Task: estimate the DFT (PBE) result for a sheet of GaTe (on the lattice of GaSe).
Answer: average nearest-neighbor distance 2.534 angstrom, height difference Δz between the highest and lowest atoms 5.292 angstrom and mean bond length between the Te site and its 3 nearest neighbours 2.620 angstrom

Task: estimate the DFT (PBEsol) result for Li2CdGeO4 in C2/m (on the lattice of Li2ZnGeO4).
Answer: average nearest-neighbor distance 1.943 angstrom and mean bond length between the Cd site and its 6 nearest neighbours 2.201 angstrom

Task: estimate the DFT (PBEsol) result for N2 Si1 Zn1 in P3m1 ((0001) biaxial strain, ε∥ = +1.5%, ε⊥ = 0).
Answer: average nearest-neighbor distance 1.794 angstrom, smallest first-neighbour distance of zinc 1.952 angstrom and longest Zn–X distance (X = first-shell neighbor) 2.106 angstrom

Task: estimate the DFT (PBE) result for a two-dimensional (2D) nanosheet of ordered WSe1.5S0.5 (biaxially strained in plane by +1%).
Answer: average nearest-neighbor distance 2.487 angstrom, height difference Δz between the highest and lowest atoms 3.425 angstrom, smallest first-neighbour distance of tungsten 2.421 angstrom and longest W–X distance (X = first-shell neighbor) 2.561 angstrom

Task: estimate the DFT (PBE) result for wurtzite GaN in P63mc (+2% uniaxial strain along [1-100], other dimensions held).
Answer: average nearest-neighbor distance 1.980 angstrom, smallest first-neighbour distance of nitrogen 1.980 angstrom and longest N–X distance (X = first-shell neighbor) 1.988 angstrom

Q: What does DFT (PBE) give for InGaAl2N4 in P3m1 (+3% uniaxial strain along [0001], other dimensions held)?
A: The average nearest-neighbor distance is 1.968 angstrom, the smallest first-neighbour distance of gallium is 2.003 angstrom and the longest Ga–X distance (X = first-shell neighbor) is 2.012 angstrom.

Q: What does r2SCAN meta-GGA give for ordered Zr0.25Ti0.75O2 in P2/m ((010) biaxial strain, ε∥ = -3%, ε⊥ = 0)?
A: The average nearest-neighbor distance is 1.919 angstrom, the smallest first-neighbour distance of oxygen is 1.897 angstrom and the longest O–X distance (X = first-shell neighbor) is 2.053 angstrom.

Task: estimate the DFT (PBE) result for Co1 Ti1 in Pm-3m (lattice parameters set to CoFe values).
Answer: average nearest-neighbor distance 2.464 angstrom and mean bond length between the Ti site and its 8 nearest neighbours 2.464 angstrom

Q: What does DFT (PBEsol) give for a two-dimensional (2D) nanosheet of Hf2 S6 Ti1 (biaxially strained in plane by +0.5%)?
A: The average nearest-neighbor distance is 2.471 angstrom, the height difference Δz between the highest and lowest atoms is 2.938 angstrom, the smallest first-neighbour distance of titanium is 2.425 angstrom and the longest Ti–X distance (X = first-shell neighbor) is 2.445 angstrom.

Task: estimate the DFT (PBEsol) result for Cd1 Cu2 O4 Si1 in P-3m1 (lattice parameters set to Cu2ZnSiO4 values).
Answer: average nearest-neighbor distance 1.830 angstrom and mean bond length between the Cd site and its 6 nearest neighbours 2.164 angstrom

Task: estimate the DFT (PBEsol) result for B2 MgTl in Pm-3m (+1.5% biaxial strain in the (001) plane, other dimensions held).
Answer: average nearest-neighbor distance 3.163 angstrom, smallest first-neighbour distance of magnesium 3.163 angstrom and longest Mg–X distance (X = first-shell neighbor) 3.163 angstrom

Q: What does rev-vdW-DF2 give for a sheet of GeSb2Se4 (+0.75% biaxial strain in its plane)?
A: The average nearest-neighbor distance is 2.790 angstrom, the height difference Δz between the highest and lowest atoms is 10.45 angstrom, the smallest first-neighbour distance of antimony is 2.801 angstrom and the longest Sb–X distance (X = first-shell neighbor) is 3.005 angstrom.